[r²SCAN + T-matrix and Boltzmann transport] 3C-SiC in #216, substitutional niobium on the carbon site, 1×10²⁰ cm⁻³ defects in the +1 charge state, Nb displaced from the lattice site on relaxation, without phonon–carrier scattering (remark: this method missed its lab check on dopants that give free carriers; the defect's scattering is probably a little low): mean phonon-defect scattering rate (2 THz) = 1.3 ns⁻¹, mean phonon-defect scattering rate (3 THz) = 17 ns⁻¹, mean phonon-defect scattering rate (4 THz) = 490 ns⁻¹, mean phonon-defect scattering rate (6 THz) = 160 ns⁻¹, mean phonon-defect scattering rate (8 THz) = 210 ns⁻¹, mean phonon-defect scattering rate (12 THz) = 160 ns⁻¹